| Formula | Theory | Remark | Result | expt. |
|---|---|---|---|---|
| AlSb(110) covered by Pt2Si | r2SCAN with HSE06 band edges | this method failed a lab check: a barrier's change between two contacts on one III–V crystal; this method failed a lab check: a barrier's change between two nitrides or other such compounds on Si or Ge | Schottky barrier height for electrons 1.01 eV; Schottky barrier height for holes 0.561 eV | - |
| orthorhombic YGe(001) on an orthorhombic SrBi2Ta2O9(100) substrate | r2SCAN+rVV10 with HSE06 band edges | this method failed a lab check: a barrier's change between two metals on one substrate | Schottky barrier height for electrons 0.633 eV; Schottky barrier height for holes 3.10 eV | - |
| Cd2SeTe(110) covered by Pt | r2SCAN with HSE06 band edges | this method failed a lab check: a barrier's change between two contacts on one III–V crystal; this method failed a lab check: a barrier's change between two nitrides or other such compounds on Si or Ge | Schottky barrier height for electrons -0.120 eV; Schottky barrier height for holes 1.22 eV | - |
| hexagonal Mg(10-11) on a tetragonal InGaP2(100) [zincblende (110)] substrate | r2SCAN+rVV10 with HSE06 band edges | this method failed a lab check: a barrier's change between two metals on one substrate | Schottky barrier height for electrons 0.904 eV; Schottky barrier height for holes 0.876 eV | - |
| TaN(10-11) (P-62m) on a cubic Cu3TaS4(110) substrate | r2SCAN+rVV10 with HSE06 band edges | this method failed a lab check: a barrier's change between two metals on one substrate | Schottky barrier height for electrons 1.29 eV; Schottky barrier height for holes 1.55 eV | - |
| AgMg(110)/ThO2(111) stack | r2SCAN+rVV10 with HSE06 band edges | - | Schottky barrier height for electrons 1.98 eV | - |
| hexagonal NdGa2(10-12) on a cubic CdSe(100) substrate | r2SCAN+rVV10 with HSE06 band edges | this method failed a lab check: a barrier's change between two metals on one substrate; 4f levels left out | Schottky barrier height for electrons 0.0954 eV; Schottky barrier height for holes 1.29 eV | - |
| monoclinic TaSe3(001) on a ferroelectric orthorhombic HfO2(100) substrate, fit 2 | r2SCAN+rVV10 with HSE06 band edges | this method failed a lab check: a barrier's change between two metals on one substrate | Schottky barrier height for electrons 2.62 eV; Schottky barrier height for holes 3.42 eV | - |
| face-centered cubic Pd(111) on a cubic C(111) substrate, fit 2 | r2SCAN+rVV10 with HSE06 band edges | this method failed a lab check: a barrier's change between two metals on one substrate | Schottky barrier height for electrons 4.07 eV; Schottky barrier height for holes 1.24 eV | Pd on C (diamond): Schottky barrier for holes = -0.27 eV (hydrogen-terminated surface) |
| hexagonal ZrNi3(0001) on a cubic CdSe(111)A substrate | r2SCAN+rVV10 with HSE06 band edges | this method failed a lab check: a barrier's change between two metals on one substrate | Schottky barrier height for electrons 0.226 eV; Schottky barrier height for holes 1.16 eV | - |
| Pd(111)/ZrNCl monolayer contact | r2SCAN+rVV10 with HSE06 band edges | this method failed a lab check: a barrier's change between two contacts, against spectra | Schottky barrier height for electrons 0.207 eV; Schottky barrier height for holes 2.67 eV | - |
| 3C-Ag(111) on a cubic AlP(111)A substrate | r2SCAN+rVV10 with HSE06 band edges | this method failed a lab check: a barrier's change between two metals on one substrate | Schottky barrier height for electrons 0.860 eV; Schottky barrier height for holes 1.41 eV | - |
| hexagonal Dy(10-10) on a tetragonal CaHCl(001) substrate | r2SCAN+rVV10 with HSE06 band edges | this method failed a lab check: a barrier's change between two metals on one substrate; 4f levels left out | Schottky barrier height for electrons 0.635 eV; Schottky barrier height for holes 4.29 eV | - |
| amorphous Zr0.6Ti0.4O2 on GaN | r2SCAN with hybrid band edges | a learned potential made the glass; this method failed a lab check: barrier for electrons | electron injection barrier 0.806 eV | - |
| Ru(0001)/YF3(111) stack | r2SCAN+rVV10 with HSE06 band edges | - | Schottky barrier height for electrons 4.14 eV | - |
| body-centered cubic Ta(100) on a cubic Xe(100) substrate | r2SCAN+rVV10 with HSE06 band edges | this method failed a lab check: a barrier's change between two metals on one substrate | Schottky barrier height for electrons 2.46 eV; Schottky barrier height for holes 4.51 eV | - |
| GaSb(110) covered by Au | r2SCAN with HSE06 band edges | this method failed a lab check: a barrier's change between two contacts on one III–V crystal; this method failed a lab check: a barrier's change between two nitrides or other such compounds on Si or Ge | Schottky barrier height for electrons 0.433 eV; Schottky barrier height for holes 0.105 eV | Au on GaSb: Schottky barrier for electrons = 0.61 eV (298 K, vacuum-cleaved surface, capacitance intercept), Schottky barrier for holes = 0.1 eV |
| CdSe(0001) covered by Ti2AlN | r2SCAN with HSE06 band edges | this method failed a lab check: a barrier's change between two contacts on one III–V crystal; this method failed a lab check: a barrier's change between two nitrides or other such compounds on Si or Ge | Schottky barrier height for electrons -0.720 eV; Schottky barrier height for holes 2.13 eV | - |
| hexagonal Mg(0001) on a trigonal HfSe2(0001) substrate | r2SCAN+rVV10 with HSE06 band edges | this method failed a lab check: a barrier's change between two metals on one substrate | Schottky barrier height for electrons 0.181 eV; Schottky barrier height for holes 0.818 eV | - |
| Pm-3m YPt3(100) on Pnma SrH2(011) | r2SCAN+rVV10 with HSE06 band edges | this method failed a lab check: a barrier's change between two metals on one substrate | Schottky barrier height for electrons 1.05 eV; Schottky barrier height for holes 3.16 eV | - |
| Al2Zr2O7/GaN heterojunction | r2SCAN with hybrid band edges | a learned potential made the glass; this method failed a lab check: barrier for electrons | electron injection barrier 1.88 eV | - |
| Ti2CCl2/MoSSe monolayer (Se side down) contact | r2SCAN+rVV10 with HSE06 band edges | this method failed a lab check: a barrier's change between two contacts, against spectra | Schottky barrier height for electrons 1.11 eV; Schottky barrier height for holes 0.836 eV | - |
| Ge(001) covered by SrSi | r2SCAN with HSE06 band edges | - | Schottky barrier height for electrons 0.485 eV; Schottky barrier height for holes 0.168 eV | - |
| Cu(111)/corundum-type Ga2O3(01−12) stack | r2SCAN+rVV10 with HSE06 band edges | - | Schottky barrier height for electrons 1.37 eV | Cu on Ga2O3 (β): Schottky barrier for electrons = 1.13 eV (n-type, doping 5-8E18 per cm3, e-beam evaporated contact, ideality factor 1.53, I-V) |